DFT results

tetragonal intermetallic V2Co3 (No. 139), at 4 GPa by r²SCAN -> a-axis length 2.523 Å, unit-cell edge length c 17.65 Å, theoretical density 8.238 g/cm³, mean nearest-neighbor separation 2.449 Å, shortest V–neighbor distance in the first coordination shell 2.486 Å, longest center-to-vertex distance in the V coordination polyhedron 2.594 Å